{"formula": "m-HfO₂", "case": "tungsten interstitial (Wᵢ), overall spin moment 1 μB when the defect charge is +3, 0 μB when it is +2", "xc": "r2SCAN", "remark": "such energies were too low in their lab check", "E_em^vert (e⁻ capture, initial q = +3) [eV]": 1.38, "vertical photoionization energy for electron emission from charge state +2 [eV]": 3.00}
{"formula": "near-interface Au_Si–H complex in HfO₂/SiO₂/Si₀.₇₅Ge₀.₂₅(001) with Si₀.₇₅Ge₀.₂₅ strained to Si", "case": "3.0 Å into Si₀.₇₅Ge₀.₂₅ from interface 1 (top (001) face of Si₀.₇₅Ge₀.₂₅, in contact with SiO₂)", "xc": "HISS", "remark": "one site in one model; not checked against measurements", "binding energy with respect to atomic H (positive = exothermic binding), q = +1 → +1 [eV]": 2.21, "binding energy with respect to atomic H (positive = exothermic binding), q = 0 → 0 [eV]": 2.28, "binding energy with respect to atomic H (positive = exothermic binding), q = -1 → -1 [eV]": 2.02, "binding energy with respect to atomic H (positive = exothermic binding), q = -2 → -2 [eV]": 2.01, "H binding energy E_b (free-atom reference, E_F at the Si₀.₇₅Ge₀.₂₅ VBM, positive = bound) [eV]": 2.28, "binding energy relative to an isolated H atom with the Fermi level at midgap of Si₀.₇₅Ge₀.₂₅ (positive = bound) [eV]": 2.09}
{"formula": "cubic La₂O₃", "sg": "Ia-3", "case": "silver at the lanthanum position (Ag_La), at the 24d position, 6 × O at ⟨d⟩ = 2.45 Å", "xc": "DD-RSH-CAM", "remark": "this charge state isn't settled", "r_min(Ag–O), charge state q = +3 [Å]": 2.00, "Ag displacement from the ideal lattice site, charge state +3 [Å]": 0.95, "r_min(Ag–O), charge state q = +2 [Å]": 2.17, "Ag displacement from the ideal lattice site, charge state +2 [Å]": 0.85, "r_min(Ag–O), charge state q = 0 [Å]": 2.01, "Ag displacement from the ideal lattice site, charge state 0 [Å]": 0.95}
{"formula": "amorphous Al₂O₃ surface at a coverage of 7.2 F atoms per nm²", "case": "surface Al atom (bonded to 4 O and F, and to O of the adsorbate; 1.9 Å below the adsorbate-free surface's top heavy atom) beside intact adsorbed CO2, adsorption density 0.90 nm⁻²", "xc": "HSE06 ΔSCF on r²SCAN+rVV10 geometries", "remark": "its lab check passed, but had no case like this; one small patch, and a learned potential made the glass; the surface is metastable, as it has a lower form; its calibration, in a metal, may not carry over", "binding energy E_b of the aluminum 2p3/2 level with respect to the vacuum level of the surface without adsorbates (calibrated to one measured line) [eV]": 82.14}